Simulation summary

We ran r2SCAN on HSE06 geometries on the vacancy-sulfur pair (V<sub>Ga</sub>–S<sub>N</sub>) in GaN (charge -1, spin 1/2, about C1 symmetry, nucleus: N with 4 Ga at 1.95 to 1.96 Å, 2.97 Å from the atom with the most spin) and found that its quadrupole coupling eQVzz/h of ¹⁴N is -0.08 MHz and its net spin on the atom (in its Voronoi cell) is 0.040 electrons. We ran HSE06 hybrid DFT on the yttrium-lithium pair (Y<sub>Al</sub>–Li<sub>Al</sub>) in AlN (charge -1, spin 1/2, about Cs symmetry, nucleus: N with 3 Al at 1.82 to 1.84 Å and 1 Li at 1.95 Å, 3.08 Å from the atom with the most spin, mean of 2 alike) (remark: the sign means little, as η is near 1) and found that its quadrupole coupling eQVzz/h of ¹⁴N is -0.54 MHz and its field-gradient asymmetry η is 0.94. We ran r2SCAN on HSE06 geometries on the carbon-carbon pair (C<sub>N</sub>–C<sub>N</sub>) in hexagonal BN (at the measured lattice, charge +1, spin 1/2, about C2v symmetry, nucleus: N with 3 B at 1.44 Å, 2.59 Å from the atom with the most spin) and found that its quadrupole coupling eQVzz/h of ¹⁴N is 1.02 MHz and its net spin on the atom (in its Voronoi cell) is 0.104 electrons. We ran r2SCAN on HSE06 geometries on a rhenium atom occupying a silicon lattice site (Re<sub>Si</sub>) in beta-Si<sub>3</sub>N<sub>4</sub> (charge 0, spin 1/2, about Cs symmetry, nucleus: N with 2 Si at 1.72 Å and 1 Re at 2.04 Å, 2.04 Å from the atom with the most spin) and found that its quadrupole coupling eQVzz/h of ¹⁴N is -2.41 MHz and its net spin on the atom (in its Voronoi cell) is 0.035 electrons. When the nitrogen-boron pair (N<sub>O</sub>–B<sub>Mg</sub>) in MgO (charge -1, spin 1/2, about Cs symmetry, nucleus: N with 1 B at 1.42 Å and 5 Mg at 2.09 to 2.21 Å, part of the defect, 1.42 Å from the atom with the most spin) is calculated with r2SCAN on HSE06 geometries (remark: this charge is never the stable one), the quadrupole coupling eQVzz/h of ¹⁴N is -1.03 MHz and the net spin on the atom (in its Voronoi cell) is 0.044 electrons. We ran r2SCAN on HSE06 geometries on N on O's site next to Si on La's site in hexagonal La2O3 in P-3m1 (charge +3, spin 1/2, on the O site with 4 La at a mean 2.39 Å, about C1 symmetry, nucleus: N with 1 O at 1.36 Å, 1 Si at 1.82 Å and 2 La at 2.71 to 3.01 Å, part of the defect and with the most spin) and found that its quadrupole coupling eQVzz/h of ¹⁴N is -5.14 MHz and its net spin on the atom (in its Voronoi cell) is 0.633 electrons.